Crystal	System	Functional	Remark	Result
aqueous [Fe(C9H6NO)(H2O)4]²⁺	octahedral, sextet, ligand bound by 1 phenolic O and 1 ring N; ligand, in any protonation state: 8-hydroxyquinolinate	B3LYP-D4/C-PCM with no outer waters	a ligand is largely a radical, so the oxidation state is only formal	bond length r(O-H) at the H bearing the most positive charge 0.972 Å; zero point energy EZP 597.0 kJ mol⁻¹; ligancy of Fe 6
aqueous [WO(C4H4O6)(OH)(H2O)]	distorted square pyramidal, doublet, ligand bound by 1 alcohol O and 1 carboxyl O, protonated at alcohol O and carboxyl O; ligand, in any protonation state: L-tartrate	B3LYP-D4/C-PCM with no outer waters	-	bond length r(O-H) at the H bearing the most positive charge 0.974 Å; zero point energy EZP 354.2 kJ mol⁻¹; ligancy of W 5
aqueous [Ca(C6H5O7)(OH)(H2O)3]²⁻	distorted capped trigonal prismatic, singlet, ligand bound by 1 alcohol OH and 2 carboxyl O, protonated at coordinated alcohol O; ligand, in any protonation state: citrate	B3LYP-D4/C-PCM with no outer waters	-	bond length r(O-H) at the H bearing the most positive charge 0.969 Å; zero point energy EZP 522.4 kJ mol⁻¹; ligancy of Ca 7
aqueous [Pt(C2H4NO2)(OH)3(H2O)]	octahedral, singlet, ligand bound by 1 amine N and 1 carboxyl O; ligand, in any protonation state: glycinate	B3LYP-D4/C-PCM with no outer waters	-	bond length r(O-H) at the H bearing the most positive charge 0.975 Å; zero point energy EZP 362.6 kJ mol⁻¹; ligancy of Pt 6
aqueous [Te(H3SiO4)(OH)3]	seesaw, singlet, ligand bound by 1 O, protonated at O ×3; ligand, in any protonation state: silicate	B3LYP-D4/C-PCM with no outer waters	-	bond length r(O-H) at the H bearing the most positive charge 0.969 Å; zero point energy EZP 228.6 kJ mol⁻¹; ligancy of Te 4
uncharged aqueous species [La(C2H5O7P2)(H2O)5]	distorted dodecahedral, singlet, ligand bound by 3 phosphoryl O, protonated at alcohol O and phosphoryl O; ligand, in any protonation state: 1-hydroxyethane-1,1-diphosphonate	B3LYP-D4/C-PCM with no outer waters	-	bond length r(O-H) at the H bearing the most positive charge 0.971 Å; zero point energy EZP 561.3 kJ mol⁻¹; ligancy of La 8